DFT results

Si-doped Σ11(113)[1-10] symmetric tilt grain boundary in bcc W, occupying W lattice sites, 3.0 solutes per nm² by LAK + Landauer transport (remark: the same calculation in r2SCAN missed its lab check on pure metals' clean boundaries; the functionals differ widely on the added resistance; may not be converged) -> segregation-induced change in GB specific resistance 0.49 fΩ m², area-normalized resistance 1.97 fΩ m², mean electron reflectance 59.7 %, Landauer conductance per unit area 0.3027 ×10¹⁵ S/m²
Si substituting for Al at the Σ5 (310)[001] symmetric tilt grain boundary in θ-CuAl2, GB solute coverage = 2.2 atoms nm⁻² by PBEsol + Landauer transport (remark: the same calculation in r2SCAN missed its lab check on pure metals' clean boundaries; may include another fault beside the boundary; may not be converged) -> segregation-induced change in GB specific resistance 0.064 fΩ m², area-normalized resistance 0.511 fΩ m², mean electron reflectance 32.8 %, Landauer conductance per unit area 0.6424 ×10¹⁵ S/m²
Mn solute at the Σ9 (221)[1-10] STGB in bcc Mo, occupying Mo lattice sites, 1.12 solutes per nm² by LDA + Landauer transport (remark: the same calculation in r2SCAN missed its lab check on pure metals' clean boundaries; what a magnetic solute adds depends strongly on the functional; the functionals differ on the solute's moment; may not be converged; its magnetic state is unsure) -> segregation-induced change in GB specific resistance -0.027 fΩ m², area-normalized resistance 0.803 fΩ m², mean electron reflectance 50.2 %, Landauer conductance per unit area 0.6246 ×10¹⁵ S/m²
F at the Σ = 9 (114)[1-10] symmetric tilt grain boundary in fcc Rh, occupying Rh lattice sites, 3.26 solutes per nm² by PBEsol + Landauer transport (remark: the same calculation in r2SCAN missed its lab check on pure metals' clean boundaries; the solute changed the boundary's structure; may not be converged) -> segregation-induced change in GB specific resistance 0.087 fΩ m², area-normalized resistance 0.505 fΩ m², mean electron reflectance 54.4 %, Landauer conductance per unit area 1.075 ×10¹⁵ S/m²
Si at the Σ3 (111)[1-10] symmetric tilt grain boundary (coherent twin) in fcc Al, substituting for Al, 2.89 solute atoms per nm² by PBEsol + Landauer transport (remark: the same calculation in r2SCAN missed its lab check on pure metals' clean boundaries; the solute hardly binds there; the solute's site lies off the boundary plane; may not be converged) -> segregation-induced change in GB specific resistance 0.063 fΩ m², area-normalized resistance 0.195 fΩ m², mean electron reflectance 22.3 %, Landauer conductance per unit area 1.144 ×10¹⁵ S/m²
Mn at the Σ = 9 (114)[1-10] symmetric tilt grain boundary in fcc Cu, occupying Cu lattice sites, 0.92 solutes per nm² by r2SCAN + Landauer transport (remark: this method missed its lab check on pure metals' clean boundaries; a lower structure may exist; what a magnetic solute adds depends strongly on the functional; may not be converged) -> segregation-induced change in GB specific resistance 0.025 fΩ m², area-normalized resistance 0.143 fΩ m², mean electron reflectance 13.9 %, Landauer conductance per unit area 0.9749 ×10¹⁵ S/m²
Mg at the Σ9 (221)[1-10] symmetric tilt grain boundary in fcc Ir, substituting for Ir, 4.51 solute atoms per nm² by PBEsol + Landauer transport (remark: the same calculation in r2SCAN missed its lab check on pure metals' clean boundaries; may not be converged) -> segregation-induced change in GB specific resistance 0.323 fΩ m², area-normalized resistance 0.933 fΩ m², mean electron reflectance 64.8 %, Landauer conductance per unit area 0.6948 ×10¹⁵ S/m²